| Formula | Symmetry | Case | Functional | Remark | Result |
|---|---|---|---|---|---|
| LiSr2AgO4 | P4/mmm | neutral missing silver atom, 32 atoms/cell | PBE0 | doubtful | theoretical largest gap near EF 1.789 eV |
| HgSbTeI | Cm | - | DFT (LDA) | - | directionally averaged hole effective mass (harmonic mean) 0.430 m0 |